Simulation summary

a hydrogen-like model (on r2SCAN+rVV10's band mass) run on Ge2As2Se5 (space group P-3m1, trigonal), cadmium-on-arsenic substitution (remark: a hydrogen-like estimate) finished: energy of the defect's acceptor level (E_VBM = 0) = 0.00 eV, deepest defect level measured from the nearest band edge = 0.00 eV